Simulation summary

r²SCAN run on Co1 Ge1 Y1 (space group Pnma) finished: elongation of the Wulff polyhedron = 1.27, ECS flatness = 1.063, weighted surface energy γ̄ (Wulff shape) = 1.31 J/m², formation energy at a particle size of 5 nm = -0.441 eV atom⁻¹, Wulff crystal sphericity = 0.92